Compound; System; Functional; Remark; Initial-state O 1s binding-energy shift (relative to its element's mean in the defect-free film) [eV]; Initial-state O 1s binding-energy shift (relative to the same atom without the defect) [eV]
reduced-density amorphous InGaZnO₄ (ρ = 5.53 g cm⁻³); "O atom (bonded to 2 In and 1 Ga; 2.73 Å from the defect) at an O vacancy (charge +2; the missing O was bonded to 2 In and 1 Ga; nearest metals In at 2.2 Å, Ga at 2.3 Å, In at 2.4 Å, In at 3.3 Å and Ga at 3.6 Å)"; DFT (r2SCAN); "not checked against measurements; a learned potential made the glass; without the cell's charged background, about 0.2 eV higher per unit of positive charge; with the core hole its sign may differ"; 0.35; 0.38